DFT results

When Ti2PtSi2 in P4/mbm is calculated with r²SCAN (remark: doubtful), the resistivity from phonons at 300 K (in the basal plane) is 97.63 μΩ cm, the resistivity from phonons at 300 K (along c) is 151.7 μΩ cm, the electron-phonon coupling constant λ is 0.437 and the electrons' mean free path at 300 K is 3.264 nm.

When Sc3Ru3Ge2Si in P-62m is calculated with PBEsol, the density of states within about 0.2 eV of the Fermi level is 0.302 states/eV per atom, the shear modulus (Hill average) is 97.17 GPa, the Young's modulus (Hill average) is 243.7 GPa, the elastic constant C11 is 306.7 GPa, the elastic constant C12 is 111.4 GPa and the elastic constant C13 is 113.0 GPa.

We ran r²SCAN on BaCu2S2 in I41/amd (-2% biaxial strain in the (001) plane) (remark: without LO-TO splitting) and found that its highest zone-center phonon frequency is 392 cm-1.

When SrPdCl6 in R-3m is calculated with r²SCAN (remark: doubtful), the mean electronic relative permittivity is 5.129 and the long-wavelength refractive index (mean over directions) is 2.265.